Computed values

Ir (Fm-3m), free-standing 1.09 nm thick (110) film, 8 atomic layers, with 9.5 N atoms/nm² adsorbed in an ordered layer on the top face, 300 K, current along [001] by r²SCAN (remark: not checked against measurements; the adsorbed layer is unstable against desorbing as molecules) => ballistic conductance per unit width for a Fermi level shift of -0.2 eV 12.9 G₀/nm, ballistic conductance per unit width for a Fermi level shift of -0.1 eV 13.9 G₀/nm, ballistic conductance per unit width for a Fermi level shift of +0.1 eV 13.7 G₀/nm, ballistic conductance per unit width for a Fermi level shift of +0.2 eV 13.5 G₀/nm
Ni-Al compound NiAl (Pm-3m), freestanding 0.72-nm-thick (100)-oriented thin film, 5-atomic-layer slab, Al termination on both surfaces, ordered F overlayer adsorbed on the upper one at a coverage of 6.1 atoms/nm², 300 K, current ∥ [010] by PBEsol on rescaled r²SCAN geometries (remark: not checked against measurements) => conductance per unit width in the ballistic limit 7.41 G₀/nm, Sharvin conductance per unit cross section G_Sh/A 0.803 ×10¹⁵ S/m², area-normalized ballistic conductance relative to bulk 0.807, ratio of electrical conductivity to that of the bulk for a common constant relaxation time 0.873
Rh (Fm-3m), freestanding 0.95-nm-thick (100)-oriented thin film, 5 atomic layers thick, [011] transport direction, T = 300 K by PBEsol on rescaled r²SCAN geometries (remark: not checked against measurements) => conductance per unit width in the ballistic limit 21.9 G₀/nm, Sharvin conductance per unit cross section G_Sh/A 1.79 ×10¹⁵ S/m², area-normalized ballistic conductance relative to bulk 0.771, ratio of electrical conductivity to that of the bulk for a common constant relaxation time 0.591
Al-Sc compound Al3Sc (Pm-3m), freestanding 1.18-nm-thick (111)-oriented thin film, slab of 5 atomic layers, ordered H adlayer (3.5 atoms/nm²) on the top surface, 300 K, transport along [10-1] by PBEsol on rescaled r²SCAN geometries (remark: not checked against measurements) => conductance per unit width in the ballistic limit 5.05 G₀/nm, Sharvin conductance per unit cross section G_Sh/A 0.333 ×10¹⁵ S/m², area-normalized ballistic conductance relative to bulk 0.577, ratio of electrical conductivity to that of the bulk for a common constant relaxation time 0.303, ballistic conductance relative to the clean film along the same crystal direction 0.952
NiSi2 (Fm-3m), free-standing 1.26 nm thick (100) film, 9 atomic layers, both faces Si-terminated, 300 K, current along [001] by r²SCAN (remark: not checked against measurements) => ballistic conductance per unit width for a Fermi level shift of -0.2 eV 11.9 G₀/nm, ballistic conductance per unit width for a Fermi level shift of -0.1 eV 11.3 G₀/nm, ballistic conductance per unit width for a Fermi level shift of +0.1 eV 11.5 G₀/nm, ballistic conductance per unit width for a Fermi level shift of +0.2 eV 10.9 G₀/nm
Mo (Im-3m), freestanding 1.34-nm-thick (110)-oriented thin film, 6 atomic layers thick, [001] transport direction, T = 300 K by PBEsol + non-self-consistent spin-orbit coupling on rescaled r²SCAN geometries (remark: not checked against measurements) => conductance per unit width in the ballistic limit 24.3 G₀/nm, Sharvin conductance per unit cross section G_Sh/A 1.42 ×10¹⁵ S/m², area-normalized ballistic conductance relative to bulk 1.09, ratio of electrical conductivity to that of the bulk for a common constant relaxation time 0.928
Ru (P63/mmc), freestanding 0.68-nm-thick (11-20)-oriented thin film, 5 atomic layers thick, [1-100] transport direction, T = 300 K by r²SCAN (remark: not checked against measurements; magnetic here, unlike the bulk, perhaps spuriously; functionals differ widely on its moments) => conductance per unit width in the ballistic limit 6.07 G₀/nm, Sharvin conductance per unit cross section G_Sh/A 0.694 ×10¹⁵ S/m², area-normalized ballistic conductance relative to bulk 0.494, ratio of electrical conductivity to that of the bulk for a common constant relaxation time 0.184, percentage of ballistic conductance carried by majority-spin electrons 58 %
Ir-Al compound IrAl (Pm-3m), freestanding 1.06-nm-thick (110)-oriented thin film, slab of 5 atomic layers, ordered F adlayer (7.9 atoms/nm²) on the top surface, 300 K, transport along [001] by PBEsol on rescaled r²SCAN geometries (remark: not checked against measurements) => conductance per unit width in the ballistic limit 9.37 G₀/nm, Sharvin conductance per unit cross section G_Sh/A 0.687 ×10¹⁵ S/m², area-normalized ballistic conductance relative to bulk 2.00, ratio of electrical conductivity to that of the bulk for a common constant relaxation time 1.84, ballistic conductance relative to the clean film along the same crystal direction 0.856
Ru-Al compound RuAl (Pm-3m), freestanding 0.78-nm-thick (111)-oriented thin film, 9-atomic-layer slab, Al termination on both surfaces, ordered O overlayer adsorbed on the upper one at a coverage of 6.5 atoms/nm², 300 K, current ∥ [10-1] by r²SCAN (remark: not checked against measurements) => ballistic conductance per unit width for a Fermi level shift of -0.2 eV 4.18 G₀/nm, ballistic conductance per unit width for a Fermi level shift of -0.1 eV 4.10 G₀/nm, ballistic conductance per unit width for a Fermi level shift of +0.1 eV 4.53 G₀/nm, ballistic conductance per unit width for a Fermi level shift of +0.2 eV 5.15 G₀/nm
nickel silicide NiSi (Pnma), freestanding 0.84-nm-thick (001)-oriented thin film, 12-atomic-layer slab, both surfaces Si-terminated, unrelaxed spacing of 0.59 Å to the subsurface Ni layer, ordered Cl adlayer (5.9 atoms/nm²) on the top surface, T = 300 K, transport along [010] by PBEsol on rescaled r²SCAN geometries (remark: not checked against measurements) => conductance per unit width in the ballistic limit 6.00 G₀/nm, Sharvin conductance per unit cross section G_Sh/A 0.557 ×10¹⁵ S/m², area-normalized ballistic conductance relative to bulk 0.965, ratio of electrical conductivity to that of the bulk for a common constant relaxation time 0.798
Pt (Fm-3m), freestanding 0.39-nm-thick (100)-oriented thin film, 2 atomic layers thick, [011] transport direction, T = 300 K by r²SCAN on rescaled PBEsol geometries (remark: not checked against measurements) => conductance per unit width in the ballistic limit 8.63 G₀/nm, Sharvin conductance per unit cross section G_Sh/A 1.70 ×10¹⁵ S/m², area-normalized ballistic conductance relative to bulk 0.834, ratio of electrical conductivity to that of the bulk for a common constant relaxation time 0.617
titanium silicide TiSi (Pnma), freestanding 0.33-nm-thick (100)-oriented thin film, 4-atomic-layer slab, both surfaces Ti-terminated, unrelaxed spacing of 0.86 Å to the subsurface Si layer, T = 300 K, transport along [010] by r²SCAN (remark: not checked against measurements; very sensitive to the Fermi level) => ballistic conductance per unit width for a Fermi level shift of -0.2 eV 2.76 G₀/nm, ballistic conductance per unit width for a Fermi level shift of -0.1 eV 1.82 G₀/nm, ballistic conductance per unit width for a Fermi level shift of +0.1 eV 0.995 G₀/nm, ballistic conductance per unit width for a Fermi level shift of +0.2 eV 1.63 G₀/nm
molybdenum silicide MoSi2 (I4/mmm), freestanding 0.68-nm-thick (110)-oriented thin film, 3 atomic layers thick, [1-10] transport direction, T = 300 K by r²SCAN (remark: not checked against measurements) => conductance per unit width in the ballistic limit 5.72 G₀/nm, Sharvin conductance per unit cross section G_Sh/A 0.652 ×10¹⁵ S/m², area-normalized ballistic conductance relative to bulk 5.80, ratio of electrical conductivity to that of the bulk for a common constant relaxation time 4.65
Pt-Al compound PtAl (P213), freestanding 0.84-nm-thick (111)-oriented thin film, [1-21] transport at 300 K, 12 atomic planes, top and bottom surfaces differ, upper one terminated by Pt and cut 0.87 Å above the nearest underlying Al plane by RPBE on rescaled r²SCAN geometries (remark: not checked against measurements) => conductance per unit width in the ballistic limit 3.33 G₀/nm, Sharvin conductance per unit cross section G_Sh/A 0.301 ×10¹⁵ S/m², area-normalized ballistic conductance relative to bulk 1.30, ratio of electrical conductivity to that of the bulk for a common constant relaxation time 0.729
niobium phosphide NbP (I41md), freestanding 0.66-nm-thick (112)-oriented thin film, Nb-terminated upper face, dissimilar lower face, 6 atomic layers, I ∥ [11-1] at 300 K by r²SCAN (remark: not checked against measurements; magnetic here, unlike the bulk, perhaps spuriously; functionals differ widely on its moments) => conductance per unit width in the ballistic limit 1.29 G₀/nm, Sharvin conductance per unit cross section G_Sh/A 0.152 ×10¹⁵ S/m², area-normalized ballistic conductance relative to bulk 4.30, ratio of electrical conductivity to that of the bulk for a common constant relaxation time 2.45, percentage of ballistic conductance carried by majority-spin electrons 57 %
Os (P63/mmc), freestanding 0.47-nm-thick (10-10)-oriented thin film, 4 atomic layers, both surfaces Os-terminated and cleaved 0.79 Å above the next layer, T = 300 K, transport along [1-210] by PBEsol on rescaled r²SCAN geometries (remark: not checked against measurements) => ballistic conductance per unit width for a Fermi level shift of -0.2 eV 8.85 G₀/nm, ballistic conductance per unit width for a Fermi level shift of -0.1 eV 8.55 G₀/nm, ballistic conductance per unit width for a Fermi level shift of +0.1 eV 9.19 G₀/nm, ballistic conductance per unit width for a Fermi level shift of +0.2 eV 8.83 G₀/nm
platinum silicide PtSi (Pnma), freestanding 1.12-nm-thick (100)-oriented thin film, 16-atomic-layer slab, both surfaces Si-terminated, unrelaxed spacing of 0.96 Å to the subsurface Pt layer, T = 300 K, transport along [010] by r²SCAN (remark: not checked against measurements) => conductance per unit width in the ballistic limit 6.12 G₀/nm, Sharvin conductance per unit cross section G_Sh/A 0.423 ×10¹⁵ S/m², area-normalized ballistic conductance relative to bulk 0.984, ratio of electrical conductivity to that of the bulk for a common constant relaxation time 0.945
zirconium nitride ZrN (Fm-3m), freestanding 0.4-nm-thick (111)-oriented thin film, 3 atomic layers, Zr-terminated on both sides, T = 300 K, transport along [10-1] by PBEsol on rescaled r²SCAN geometries (remark: not checked against measurements) => ballistic conductance per unit width for a Fermi level shift of -0.2 eV 7.50 G₀/nm, ballistic conductance per unit width for a Fermi level shift of -0.1 eV 7.12 G₀/nm, ballistic conductance per unit width for a Fermi level shift of +0.1 eV 6.54 G₀/nm, ballistic conductance per unit width for a Fermi level shift of +0.2 eV 6.60 G₀/nm
titanium nitride TiN (Fm-3m), freestanding 0.21-nm-thick (100)-oriented thin film, 1 ML, T = 300 K, I ∥ [001] by PBEsol on rescaled r²SCAN geometries (remark: not checked against measurements) => ballistic conductance per unit width for a Fermi level shift of -0.2 eV 2.98 G₀/nm, ballistic conductance per unit width for a Fermi level shift of -0.1 eV 3.30 G₀/nm, ballistic conductance per unit width for a Fermi level shift of +0.1 eV 3.74 G₀/nm, ballistic conductance per unit width for a Fermi level shift of +0.2 eV 4.36 G₀/nm
tungsten silicide WSi2 (I4/mmm), freestanding 0.45-nm-thick (110)-oriented thin film, 2 atomic layers thick, [1-1-1] transport direction, T = 300 K by PBEsol + non-self-consistent spin-orbit coupling on rescaled r²SCAN geometries (remark: not checked against measurements) => ballistic conductance per unit width for a Fermi level shift of -0.2 eV 4.22 G₀/nm, ballistic conductance per unit width for a Fermi level shift of -0.1 eV 4.35 G₀/nm, ballistic conductance per unit width for a Fermi level shift of +0.1 eV 4.88 G₀/nm, ballistic conductance per unit width for a Fermi level shift of +0.2 eV 4.85 G₀/nm
CoSi2 (Fm-3m), free-standing 2.45 nm thick (111) film, 24 atomic layers, both faces Si-terminated and cut 0.77 Å above the next Co layer, 300 K, current along [1-21] by RPBE on rescaled r²SCAN geometries (remark: not checked against measurements) => conductance per unit width in the ballistic limit 24.0 G₀/nm, Sharvin conductance per unit cross section G_Sh/A 0.749 ×10¹⁵ S/m², area-normalized ballistic conductance relative to bulk 0.939, ratio of electrical conductivity to that of the bulk for a common constant relaxation time 0.764
Nb (Im-3m), freestanding 2.35-nm-thick (110)-oriented thin film, 10 atomic layers thick, [001] transport direction, T = 300 K by r²SCAN (remark: not checked against measurements) => conductance per unit width in the ballistic limit 52.1 G₀/nm, Sharvin conductance per unit cross section G_Sh/A 1.72 ×10¹⁵ S/m², area-normalized ballistic conductance relative to bulk 0.901, ratio of electrical conductivity to that of the bulk for a common constant relaxation time 0.821
molybdenum phosphide MoP (P-6m2), freestanding 0.84-nm-thick (10-10)-oriented thin film, asymmetric slab of 6 atomic layers, ordered N adlayer of 9.7 atoms/nm² on the P-terminated top surface, T = 300 K, transport along [0001] by PBEsol + non-self-consistent spin-orbit coupling on rescaled r²SCAN geometries (remark: not checked against measurements) => ballistic conductance per unit width for a Fermi level shift of -0.2 eV 7.01 G₀/nm, ballistic conductance per unit width for a Fermi level shift of -0.1 eV 6.34 G₀/nm, ballistic conductance per unit width for a Fermi level shift of +0.1 eV 7.34 G₀/nm, ballistic conductance per unit width for a Fermi level shift of +0.2 eV 8.25 G₀/nm
tantalum nitride TaN (P-6m2), freestanding 1.27-nm-thick (10-10)-oriented thin film, Ta-terminated upper face, dissimilar lower face, 10 atomic layers, I ∥ [0001] at 300 K by PBEsol on rescaled r²SCAN geometries (remark: not checked against measurements; a slightly lower magnetic state may exist) => conductance per unit width in the ballistic limit 5.98 G₀/nm, Sharvin conductance per unit cross section G_Sh/A 0.366 ×10¹⁵ S/m², area-normalized ballistic conductance relative to bulk 11.5, ratio of electrical conductivity to that of the bulk for a common constant relaxation time 9.88